First-principles data

[HSE06] niobium oxide dibromide, two-dimensional crystal: electron affinity = 4.41 eV
[HSE12] cubic LaFeF6(001) slab in Fm-3m, cubic, 8.5 Å slab: electron affinity = 4.57 eV
[PBEsol] orthorhombic ordered Mg0.5Zn0.5O(010) slab in Pmc21, orthorhombic, 11.2 Å slab: electron affinity = 3.49 eV
[r2SCAN+rVV10+SOC] orthorhombic ScIn2N3(010) slab in Immm, orthorhombic, 9.3 Å slab: electron affinity = 3.24 eV
[SG4] SiAsS, neutral vacant Si site in a sheet, 36-atom supercell: electron affinity = 4.96 eV
[HISS+SOC] monoclinic InGa3Al2N6(100) slab in C2, monoclinic, 14.4 Å slab: electron affinity = 3.38 eV
[HISS] SrCaCu2P2 in P-3m1, (11-20) surface, 4.0 Å film (remark: doubtful: this k-mesh is coarse for a metal): electron affinity = 2.27 eV
[HSE06] monoclinic K2PbSSe(010) slab in P21/m, monoclinic, 4.3 Å slab: electron affinity = 1.49 eV
[HSE06] SrSnS2 in Pmn21, (100) surface, 10.4 Å film: electron affinity = 3.05 eV
[HSE06] TiVO4, thin (010)-oriented layer, approximately 8 Å in thickness, {100}-oriented in the parent tetragonal frame, selenium in place of the outermost oxygen (remark: doubtful): electron affinity = 4.50 eV
[r2SCAN+rVV10] monoclinic Hf2ZrSn2S10 in Cm, monoclinic, two-dimensional crystal, 2-layer-thick film: electron affinity = 5.79 eV
[HSE12s] monoclinic HgTl2SnI4(010) slab in C2/m, monoclinic, 11.6 Å slab: electron affinity = 3.45 eV
[HSE06] cubic cesium tetrahydroborate(001) slab in F-43m, cubic, 7.2 Å slab: electron affinity = 0.68 eV
[LDA] orthorhombic bismuth niobate(110) slab in Cmc21, orthorhombic, 11.3 Å slab: electron affinity = 4.21 eV
[TM] monoclinic MgCdSeTe(010) slab in Cc, monoclinic, 4.4 Å slab: electron affinity = 3.22 eV
[HSE06] SiSn in P-3m1, (10-10) surface, 7.3 Å film, hydrogen-capped: electron affinity = 3.36 eV